At the HSE06 at r2SCAN's lattice level, hydrogen at an interstitial site paired with a missing yttrium atom in cubic yttrium oxide (Ia-3) (charge -2, C1 symmetry, local vibrational mode: the 2nd highest of 3 found about its light atoms, a bend or wag of H across its bond to O) shows a harmonic wavenumber of 844 cm⁻¹. At the rev-vdW-DF2 level, the band of the C-H stretch of CH2 bonded to two C (the highest in wavenumber of 3 such; 2 modes per cell) at the reacting site after the step Ru(EtCp)2 → C14H17Ru* + H* (Ru(EtCp)2 dissociates at a C-H bond of an ethyl's CH3) on Ir(111) + 1/4 ML O (fcc hollows, 2×2) (simulation cell of 1.0 nm²) (remark: such values missed their lab check in r2SCAN+rVV10; the product may have lower forms) shows an intensity-weighted band center in the harmonic approximation of 2917 cm⁻¹. At the PBEsol level, the band of the antisymmetric Al-O stretch of OH bonded to Al (mixed with the bend of OH bonded to Si; one mode per cell) at the reacting site before the step Al-O-H* + Hf(NMe2)4 → Al-O-Hf(NMe2)3* + HNMe2 (earlier: AlMe3 monomer binds at O-H and loses Me as CH4, then H2O replaces the grafted group's Me with OH, releasing CH4 (twice)) on (101)-oriented alpha-cristobalite SiO2 with 4.9 Q3 Si-OH surface sites per nm² (simulation cell of 1.6 nm²) (remark: such values missed their lab check in r2SCAN+rVV10) shows a harmonic wavenumber of 852 cm⁻¹. According to r²SCAN, silicon on the indium site paired with silicon on the indium site in cubic indium oxide (charge +2, C1 symmetry, local vibrational mode: the highest of 8 found about its light atoms, mainly a stretch of O-Si) (remark: its lab check passed, but had no case like this; further local modes may be missing) has a harmonic wavenumber of 857 cm⁻¹, an ω_harm (both defect Si atoms as ³⁰Si instead of ²⁸Si) of 850 cm⁻¹ and an ω_harm (¹⁶O→¹⁸O, one O at 1.66 Å from defect Si) of 832 cm⁻¹. According to r2SCAN+rVV10, the band of the torsion of OH bonded to Hf (one mode per cell) at the reacting site before the step O-H* + O-MoO2Cl* → (O)2MoO2* + HCl (earlier: MoO2Cl2 binds at O-H and loses Cl as HCl) on hydroxylated m-HfO2(-111) with 2.3 terminal and 2.3 bridging OH groups per nm² (simulation cell of 1.3 nm²) (remark: such values missed their lab check in r2SCAN+rVV10; other bonds also changed, which the equation doesn't show) has a harmonic wavenumber of 521 cm⁻¹ and a harmonic frequency of the deuterated isotopologue (D replacing H) of 387 cm⁻¹. According to r2SCAN+rVV10, a gain peak (mostly the N-H stretch of weakly hydrogen-bonded NH bonded to two Si) in the infrared difference spectrum (after less before, reacting groups only, field normal to the surface, 20 cm-1 line width) of the step N-HfCl3* + N2H4 → N-HfCl2(NHNH2)* + HCl (earlier: HfCl4 binds at N-H and loses Cl as HCl) on (0001)-oriented β-Si3N4 with 6.0 NH2 and 6.0 NH surface species per nm² (simulation cell of 1.5 nm²) (remark: such values missed their lab check in r2SCAN+rVV10; the product may have lower forms) has a harmonic wavenumber of 3423 cm⁻¹. According to PBEsol at r2SCAN's lattice, nitrogen on the oxygen site paired with aluminum on the scandium site in C-type scandium oxide (charge +4, C1 symmetry, local vibrational mode: the 2nd highest of 6 found about its light atoms, an asymmetric O-N-O stretch) (remark: its lab check passed, but had no case like this) has a harmonic wavenumber of 1071 cm⁻¹. According to rev-vdW-DF2, the band of the bend of CH bonded to two C and Co (mixed with the C-C stretch of CH bonded to two C and Co; the 4th highest in wavenumber of 6 such; 2 modes per cell) at the reacting site after the step CoCp(CO)2 → Co(C5H5)(CO)* + CO* on pristine Mo(110) (simulation cell of 1.1 nm²) (remark: such values missed their lab check in r2SCAN+rVV10; the product may have lower forms) has an intensity-weighted band center in the harmonic approximation of 976 cm⁻¹. At the r²SCAN level, an oxygen interstitial paired with hydrogen at an interstitial site in hexagonal lanthanum oxide (P-3m1) (charge +1, at a 6-fold site of O, C1 symmetry, local vibrational mode: the highest of 4, mainly a stretch of O-H) shows a harmonic wavenumber of 3519 cm⁻¹, an ω_harm (defect H → D) of 2566 cm⁻¹ and an ω_harm (¹⁶O→¹⁸O, one O at 0.97 Å from defect H) of 3507 cm⁻¹. According to PBEsol, the band of the As-H stretch of AsH2 bonded to Si (the higher in wavenumber of 2 such; one mode per cell) at the reacting site after the step AsH3(g) → AsH2* + H* (at the two atoms of one dimer (bare Si and bare C)) on clean Si(001)-2×1 (2.4 nm² cell) (remark: the product may have lower forms) has a harmonic wavenumber of 2108 cm⁻¹. According to RPBE at r2SCAN's lattice, vanadium on the silicon site paired with a carbon-on-silicon antisite defect in 4H-silicon carbide (4H polytype, charge -1, C1 symmetry, local vibrational mode: the highest of 5 found about its light atoms, mostly of atoms other than the defect's C, in a phonon gap) (remark: its lab check passed, but had no case like this; the defect has a further local mode, which wasn't calculated) has a harmonic mode frequency ω (96-site supercell, Brillouin zone sampled at one point) of 714 cm⁻¹. At the PBEsol level, the band of the bend of NH bonded to three Al (the 4th highest in wavenumber of 4 such; 2 modes per cell) at the reacting site before the step N-H* + N-Hf(NH2)3* → (N)2Hf(NH2)2* + NH3 (earlier: HfCl4 binds at N-H and loses Cl as HCl, then NH3 replaces the grafted group's Cl with NH2, releasing HCl (three times)) on NH2/H-terminated AlN(10-10) (one NH2 on each surface Al, one H on each surface N) (simulation cell of 0.9 nm²) (remark: another conformer than in r2SCAN+rVV10) shows an intensity-weighted band center in the harmonic approximation of 866 cm⁻¹. According to PBEsol, the band of the bend of CH bonded to two C and Ru (the 6th highest in wavenumber of 7 such; 4 modes per cell) at the reacting site after the step RuCp2 → Ru(C5H5)* + C5H5* on ruthenium(0001) carrying a quarter monolayer of oxygen in hcp hollows, (2×2) (simulation cell of 1.0 nm²) (remark: such values missed their lab check in r2SCAN+rVV10; the product may have lower forms) has an intensity-weighted band center in the harmonic approximation of 867 cm⁻¹. According to r2SCAN+rVV10, the band of the symmetric C-H stretch of CH3 bonded to Si (3 modes per cell) at the reacting site after the step SiMe3(NMe2) → SiMe3* + NMe2* on pristine Cu(100) (simulation cell of 1.0 nm²) (remark: such values missed their lab check in r2SCAN+rVV10; the product may have lower forms) has an intensity-weighted band center in the harmonic approximation of 2978 cm⁻¹, an anharmonic frequency (Morse estimate) of 2848 cm⁻¹ and a harmonic frequency of the deuterated isotopologue (D replacing H) of 2140 cm⁻¹. According to HSE06 at r2SCAN's lattice, beryllium on the gallium site paired with beryllium on the gallium site in wurtzite gallium nitride (P63mc) (charge -1, Cs symmetry, local vibrational mode: the highest of 9) (remark: may lie within the host's longitudinal optical band) has a harmonic wavenumber of 793 cm⁻¹. At the rev-vdW-DF2 level, the band of the antisymmetric Mo-O stretch of O bonded to Mo (one mode per cell) at the reacting site after the step Ge-H* + MoO2Cl2 → Ge-MoO2Cl* + HCl on hydrogen-terminated germanium (111) with one hydrogen atom on every surface atom (simulation cell of 1.2 nm²) (remark: the product may have lower forms) shows a harmonic wavenumber of 942 cm⁻¹.